Calculated properties

Calculations on gaseous S(OH)(OtBu) (name: (tert-butoxo)(hydroxo)sulfur) with CCSD(T)//ωB97X-D3(BJ) (remark: not checked against measurements) yield a vertical IP of 8.66 eV, an ionization energy (adiabatic) of 8.05 eV, an AEA (anion rearranges) of 1.29 eV and a vertical detachment energy (VDE) of the structurally rearranged anion of 2.13 eV. With rev-vdW-DF2, we obtain for CH3O on Ru(10-15) with 1.2 dmpd nm⁻² preadsorbed (1.69 nm² cell, dmpd: 2,4-dimethylpentadienyl) (remark: this method missed its lab check on clean surfaces; the clean surface's cell may differ in width) a change in adsorption energy relative to the clean surface (positive = weaker binding) of 0.13 eV. Calculations on an O atom (bonded to 3 In and 1 Zn; 3.21 Å from the defect) at an O vacancy (charge +2; the missing O was bonded to 1 In and 3 Zn; nearest metals Zn at 2.2 Å, In at 2.3 Å, Zn at 2.3 Å, Zn at 2.9 Å and Zn at 3.7 Å) in amorphous In-Ga-Zn oxide (In:Ga:Zn = 5:1:6) with HSE06 on r²SCAN geometries (remark: such values missed their lab check; a learned potential made the glass; includes a lasting rearrangement of the glass) yield a ¹⁷O quadrupolar coupling constant C_Q of -1.58 MHz. Calculations on the surface reaction CH3CHNCH3_ads → CH3CNCH3_ads + H_ads on CoSi2(110), Co/Si termination with harmonic transition-state theory on rev-vdW-DF2 (remark: this method missed its lab check on barriers) yield a log10(k_f/s⁻¹) at 200 °C of 10.4, a log10(k_f/s⁻¹) at 300 °C of 10.9, a log10(k_f/s⁻¹) at 400 °C of 11.2, a common logarithm of the rate constant of the back reaction in s⁻¹ per site, at 300 °C and unit coverages of 8.8 and a log10 of the reaction probability per incident gas molecule at 300 °C of 0.0. Calculations on an O atom (bonded to 2 Ga and 1 Zn; 2.91 Å from the defect) at an O vacancy holding two H (charge 0; as two H on metals; the missing O was bonded to 1 Ga and 3 Zn; nearest metals Zn at 1.7 Å, Zn at 2.0 Å, Ga at 2.3 Å, Zn at 2.9 Å and Ga at 3.2 Å) in amorphous indium gallium zinc oxide with an atomic ratio of In:Ga:Zn = 1:3:2 with r2SCAN meta-GGA (remark: such values missed their lab check; a learned potential made the glass; the sign means little, as η is near 1) yield a ¹⁷O quadrupolar coupling constant C_Q of -4.28 MHz and a quadrupole asymmetry parameter η of 0.96. Calculations on the Si(SiH3)3-H + HO2⁻ reaction (aqueous Si-H oxidation, cluster model of Si) (extra explicit H2O: 2, etchant: 1 mol/L, reaction type: multistep oxidation) with ωB97M-V/C-PCM//B3LYP-D4 (remark: this method missed its lab check; the change with temperature is unreliable; probably too high, as this functional overestimates saddles with a long O-O bond) yield a log₁₀(k_TST/s⁻¹) per bond (80 °C, [etchant] = 1 M) of -1.7. With r2SCAN meta-GGA, we obtain for a free-standing 0.87 nm thick (111) film of TiSi2 in Fddd (with a the shortest axis and c the longest, 14 atomic layers, both faces Si-terminated and cut 0.28 Å above the next Si layer, with 4.4 F atoms/nm² adsorbed in an ordered layer on the top face, 300 K, current along [10-1]) (remark: not checked against measurements) a G_ball/W of 3.94 G₀/nm, a G_ballistic/A of 0.351 ×10¹⁵ S/m², an area-normalized ballistic conductance relative to bulk of 0.603 and a ratio of electrical conductivity to that of the bulk for a common constant relaxation time of 0.371. Calculations on the reaction SiCl2OCH3* → CH3O* + SiCl2* on Si-terminated ZrSi2(021) (axes c < a < b) with harmonic transition-state theory on r²SCAN+rVV10//rev-vdW-DF2 (remark: the same calculation in rev-vdW-DF2 missed its lab check on barriers) yield a log10(k_f/s⁻¹) at 200 °C of -0.2, a log10(k_f/s⁻¹) at 300 °C of 2.0, a log10(k_f/s⁻¹) at 400 °C of 3.6 and a common logarithm of the rate constant of the back reaction in s⁻¹ per site, at 300 °C and unit coverages of -0.4. With LAK on r²SCAN geometries, we obtain for an In atom (bonded to 5 O and 1 H; to 5 O without the defect; 2.14 Å from the defect) at interstitial H (charge -1; as H on metal; nearest metals Ga at 1.8 Å, In at 2.1 Å, In at 2.3 Å, In at 3.0 Å and Ga at 3.3 Å) in amorphous indium-gallium oxide (1:1 In:Ga) (remark: such values missed their lab check, which had only other elements; a learned potential made the glass; usually not the lowest form at this charge) a quadrupole coupling constant C_Q of ¹¹⁵In of -160 MHz. With optB88-vdW//rev-vdW-DF2, we obtain for CHCCHCHCCH2C* on Ir(100) (remark: the same calculation in rev-vdW-DF2 missed its lab check) a formation energy ΔE_f with respect to gaseous CH4 and H2 of 5.26 eV. With transition-state theory with Eckart tunneling on ωB97M-V//ωB97X-D3(BJ), we obtain for the gas-phase protonolysis of the hfac ligand of Ir(hfac)(CO)2 by N2H4, forming Ir(NH2NH)(CO)2 and Hhfac (Hhfac: hexafluoroacetylacetone (enol), hfac: hexafluoroacetylacetonate) (remark: this method missed its lab check on rates) a log10 of the high-pressure-limit rate constant (cm³ molecule⁻¹ s⁻¹) at 100 °C of -21.6, a log10 of the high-pressure-limit rate constant (cm³ molecule⁻¹ s⁻¹) at 200 °C of -20.2, a log10 of the high-pressure-limit rate constant (cm³ molecule⁻¹ s⁻¹) at 300 °C of -19.3 and a log10 of the high-pressure-limit rate constant (cm³ molecule⁻¹ s⁻¹) at 400 °C of -18.6. With PBEsol ΔSCF on r²SCAN+rVV10 geometries, we obtain for a Cl atom (in Cl2Si; bonded to Si, and to Rh of the surface) of reacted SiHCl3 (split into Cl2Si (on Rh), H (on Rh) and Cl (on Rh)) on bare (111)-oriented rhodium surface (adsorbate coverage of 1.01 per nm²) (remark: not checked against measurements; other products may be lower) a BE(Cl 2p3/2) + Φ(adsorbate-free surface) − BE(Cl 2p3/2, Cl bonded to Si in SiHCl3 gas) of -2.50 eV. With r²SCAN molecular dynamics, we obtain for the recoil ejection of SiCl3 from the surface of initially clean Si(100)-p(2×2) (asymmetric dimers) with 13.5 Cl/nm² added (SiCl3 recoiling as a unit along the outward normal, bound to the surface by 1 Si–Si bond, its Si initially 1.88 Å below the uppermost atom, 1.18 nm² supercell at 0 K) (remark: not checked against measurements; may be off, as the trajectory didn't conserve energy well) a residual outward E_trans of escaped Si2Cl5 (est., E_recoil = 3.445 eV) of 0.10 eV. With r2SCAN meta-GGA, we obtain for an In atom (neighbours O at 2.12, 2.15, 2.16, 2.20, 2.22 and 2.26 Å; nearest metal Ga at 3.09 Å; 4.85 Å from the defect) at an O vacancy holding one H (charge 0; as H on metal; the missing O was bonded to 1 In and 2 Ga; nearest metals Ga at 1.9 Å, In at 2.2 Å, Ga at 2.3 Å, Ga at 3.1 Å and Ga at 3.5 Å) in amorphous indium-gallium oxide (1:5 In:Ga) (remark: not checked against measurements; a learned potential made the glass; this method's Ga and In couplings were 30 to 70% too small in two measured radicals; the isotropic part lacks core polarization; this form is never the stable one in HSE06) an a_iso(¹¹⁵In) of 95.3 MHz, an A_min(¹¹⁵In) (hyperfine principal value of smallest magnitude) of 92.9 MHz, an intermediate-magnitude principal value of the ¹¹⁵In hyperfine tensor of 93.2 MHz and a largest-magnitude eigenvalue of the In-115 hyperfine matrix of 99.9 MHz. With DD-PBE0 on HSE06 geometries, we obtain for O_N–S_N in 2H-aluminum nitride (charge +1, spin 1/2, about C1 symmetry, nucleus: Al with 2 N at 1.86 to 1.87 Å, 1 O at 1.97 Å and 1 S at 2.28 Å, with the most spin) (remark: this charge is never the stable one) a N↑ − N↓ in the atom's Voronoi cell of 0.307 electrons. Calculations on the fluorine-on-oxygen substitutional defect in amorphous indium-gallium-zinc oxide (In:Ga:Zn molar ratio of 2:1:2) (at an O site with original Zn–O bonds of 1.93 and 1.93 Å and In–O bonds of 2.16 and 2.22 Å) with HISS (remark: a learned potential made the glass; not checked against measurements; one site in one model) yield a Fermi level, counted upwards from the conduction band minimum, at which the ion takes two electrons and parts into a neutral O vacancy and a distant ion (charge +1) of 0.86 eV. Calculations on oxidation of Si(SiH3)2(OH)-H at its Si-H bond by H2O2 with F⁻ ions in aqueous solution (cluster model of Si) (1 mol dm⁻³ preassociated etchant, 3 further water molecules treated explicitly, oxidation in more than one elementary step) with PBE0-D3(BJ)/SMD//B3LYP-D4 (remark: this method missed its lab check) yield a Gibbs free energy of association of the separated reactants into the reactant complex at 25 °C of 8.4 kJ mol⁻¹, a Gibbs energy of the addition intermediate at 25 °C measured from the isolated reactants of 48.6 kJ mol⁻¹, a Gibbs free energy of TS2 (H–O formation, Si–H and O–O cleavage, H transfer) relative to the separated reactants at 25 °C of 79.1 kJ mol⁻¹ and a G(product complex) − G(separated reactants) at 25 °C of -420.2 kJ mol⁻¹. Calculations on Si on Ga's site with added H near the interface of Si3N4 on the polar faces of GaN (0.8 Å inside GaN from interface 1, Si3N4/GaN on the (0001) Ga face) with TASK (remark: one site in one model; a metastable level in HSE06; the same calculation in HSE06 missed its lab check) yield an ε(+1/0) − E_VBM, GaN of 0.72 eV. Calculations on an O atom (neighbours Ga at 1.87 Å (which has 3 O), Ga at 1.88 Å (5 O), Ga at 1.98 Å (5 O); 3.06 Å from the defect) at an O vacancy (charge 0; the missing O was bonded to 3 Ga; nearest metals Ga at 1.4 Å, Ga at 1.6 Å, Ga at 2.0 Å, Zn at 3.4 Å and Ga at 3.5 Å) in amorphous gallium-zinc oxide (2:1 Ga:Zn) with r²SCAN with half a core hole (remark: such values missed their lab check; a learned potential made the glass) yield an O K-edge absorption onset shift relative to the same atom without the defect of -1.41 eV and an O K-edge absorption centroid shift relative to the same atom without the defect of -0.03 eV. Calculations on one Ga atom replacing one Sc atom 2.6 Å under the Sc-terminated (010) face of ScSi (axis convention c < a < b) with RPBE on rescaled rev-vdW-DF2 geometries (remark: the same calculation in rev-vdW-DF2 missed its lab check on pure metals; run without spin, though it may be magnetic) yield a substitution energy of Ga for Sc (Ga referenced to gas-phase GaH3 minus 3/2 H2, Sc to solid Sc) of 1.48 eV. Calculations on single hydrogen atom at an oxygen vacancy site in amorphous Al-Sn-Zn oxide, cation ratio Al:Sn:Zn = 1:2:4 (site average) with DD-PBE0 (remark: a learned potential made the glass; not checked against measurements) yield a lowest saddle-point energy relative to the metal-bound H state for a single hop to a hydroxyl, q = +1 of 1.32 eV and a ΔE‡ of the lowest-barrier H hop among metals, defect charge +1 of 1.61 eV. With TASK, we obtain for a near-interface Si vacancy, HfO2/SiO2 on (001) Si (7.2 Å into the silicon beneath its SiO2-covered top (001) surface (interface 1), position bonded to 4 Si) (remark: one site in one model; a nearby site is lower; a lower state of another sort isn't counted; the defect moves or rebonds away from this site; the same calculation in HSE06 missed its lab check) an E_t − E_v (0/-1), Si of 0.38 eV. With r²SCAN with HSE06 band edges, we obtain for Ir_Cu in cuprite copper(I) oxide (remark: spin-orbit coupling matters here, and is left out; less sure for a partly filled d or f shell) a donor level (1+/0) above E_v of 0.90 eV, a donor level (1+/0) below E_c of 1.14 eV, an acceptor level (0/1−) above E_v of 1.65 eV and an acceptor level (0/1−) below E_c of 0.39 eV. Calculations on wurtzite ZnO with Ce on 4.17% of the cation sites and compensating vacancies on 4.17% of the cation sites (stress-free, one quasi-random Zn44Ce2O48 cell) with r²SCAN+rVV10 yield an effective coordination number of Zn of 4.0, an average bond length l_av of Zn of 1.965 Å, an effective coordination number of Ce of 5.0, an average bond length l_av of Ce of 2.239 Å, an effective coordination number of O of 3.8 and an average bond length l_av of O of 1.972 Å. Calculations on the reaction Si-O + CH3OH → Si-OCH3 + H-O of one molecule with one Si-O bond in hydrogen-free a-SiOC containing 9 at.% carbon (Si42C10O64 cell) (at one 1.68 Å bond picked for a low product, with the attacked Si bonded to 3 O and 1 C, and the leaving O to 2 Si at an angle of 125° to the bond, in the product) with r²SCAN+rVV10 (remark: the glass is a bond-switching model) yield a net charge on the attacked Si by Bader partitioning of 3.14 e, a net Bader charge on the departing O of -1.49 e, a net atomic charge of the molecule's O from Bader analysis of -1.40 e and a Bader charge on the transferred H atom of 0.67 e. Calculations on a C DB with three Si nearest neighbours near the interface of SiO2/4H-SiC, polar faces (0.8 Å into the 4H-SiC from interface 2, the C face, (000-1), of 4H-SiC against SiO2, total charge 0, reaction: C• + H2S → C-SH + H) with r²SCAN + harmonic transition-state theory (remark: one path at one site in one model; the bonds that change differ from those named; only H's modes are counted; no tunnelling; not checked against measurements) yield a k_H/k_D for the forward reaction at 125 °C of 5.1 and a k_H/k_D for the forward reaction at 400 °C of 2.6. With LC-ωPBE-D3(BJ)/SMD//B3LYP-D4, we obtain for the aqueous cleavage of the Ga-O bond of Ga(OH)2(H2O)-OZn(OH)(H2O)2 (a cluster model of an oxide of In, Ga, Zn or Sn, such as IGZO or ITO) by H2O2 (keeping its O-O bond) (with 3 extra explicit water molecules and 1 M etchant, route where the new group first attaches to the metal) (remark: this method missed its lab check; includes the metal's uptake of water; the metal may hold too few waters; forms with a further bridge, which can be much lower, were left out) a Gibbs free energy of association of the separated reactants into the reactant complex at 25 °C of -6.3 kJ mol⁻¹, a Gibbs energy of activation for TS1 measured from the separated reactants (Ga-O formation and H transfer, 25 °C) of 18.0 kJ mol⁻¹, a G(intermediate) − G(separated reactants) at 25 °C (bond intact, new non-aqua ligand on the metal) of 11.6 kJ mol⁻¹ and a ΔG‡(TS2) with respect to the separated reactants for Ga–O bond scission at 25 °C of 40.2 kJ mol⁻¹. Calculations on an extra Nb atom in amorphous Ti42Si8N50 (relaxed from the largest voids, mean over sites) with RPBE on r²SCAN geometries (remark: not checked against measurements; a learned potential made the glass) yield a heat of solution relative to bulk Nb of -0.08 eV. With RPBE ΔSCF on r²SCAN+rVV10 geometries, we obtain for a surface Ti atom (bonded to 5 N, and to N of the adsorbate; 0.1 Å below the adsorbate-free surface's top heavy atom) beside intact adsorbed MeNH2 on bare TiN(100) (coverage 0.86 per nm²) (remark: its lab check passed, but had no case like this) a Ti 2p3/2 binding energy shift relative to the substrate peak of 0.11 eV. With harmonic transition-state theory on r²SCAN+rVV10//rev-vdW-DF2, we obtain for the H-transfer step from adsorbed CH2CHCH2O to the Ni(111) surface, CH2CHCH2O* → CH2CHCHO* + H* (remark: the same calculation in rev-vdW-DF2 missed its lab check on barriers) a log10(k_f/s⁻¹) at 200 °C of 8.2, a log10(k_f/s⁻¹) at 300 °C of 9.1, a log10(k_f/s⁻¹) at 400 °C of 9.7 and a common logarithm of the rate constant of the back reaction in s⁻¹ per site, at 300 °C and unit coverages of 5.5. Calculations on the reaction W(CO)6(g) + 2 (CH3)3CNH2(g) → W(s) + 11/4 CH3C(CH2)CH3(g) + 3 CO2(g) + N2(g) with RPBE//rev-vdW-DF2 (remark: this method missed its lab check, putting depositions too far uphill) yield a ΔE_el for the reaction of -0.78 eV, a free energy of reaction, ΔG_r, at 200 °C and a partial pressure of 1 bar for each gas of -3.39 eV, a free energy of reaction, ΔG_r, at 300 °C and a partial pressure of 1 bar for each gas of -3.88 eV and a free energy of reaction, ΔG_r, at 400 °C and a partial pressure of 1 bar for each gas of -4.37 eV. Calculations on interstitial O near the interface of amorphous ZrO2 on amorphous Al2O3 (0.2 Å into the amorphous Al2O3 from interface 2, bonded to 1 Al + 1 O + 2 Zr at charge 0, bonded to 2 Al + 1 Zr at charge -2) with r2SCAN meta-GGA (remark: one site in one model; shallow levels aren't counted; the defect moves or rebonds away from this site; its depth differs with its charge) yield a stable charge state at the VBM of amorphous ZrO2 of 0.00 e and a charge state of lowest formation energy at the conduction band minimum of amorphous ZrO2 of -2 e.